Calculated properties

With r2SCANh, we obtain for Ag12 Ge6 Hg5 Pd1 S24 (space group P1, No. 1) a volume of 22.8 Å³ per atom.
Calculations on ZnNiP2S6 (space group P21) with r2SCAN+rVV10 yield a volume of 19.1 Å³ per atom.
With r2SCAN+rVV10, we obtain for Bi1 Ge3 Rh4 (space group R3, No. 146) a volume of 16.1 Å³ per atom.
Calculations on C2 Cr2 Mn1 (space group Pnma, No. 62) with r²SCAN yield a volume of 9.0 Å³ per atom.
Calculations on Hf1 Mo6 S8 (space group R$\bar{3}$, No. 148) with r²SCAN yield a volume of 17.4 Å³ per atom.
Calculations on Pd1 Pt4 Sb1 Si1 (space group P4/mmm, No. 123) with r²SCAN yield a volume of 16.0 Å³ per atom.
With r²SCAN, we obtain for C2 Cu2 Ti3 (space group R$\bar{3}$m, No. 166) a volume of 12.2 Å³ per atom.
Calculations on Ag1 Ba2 In1 Te3 (space group Cmce, No. 64) with r2SCAN+rVV10 yield a volume of 36.9 Å³ per atom.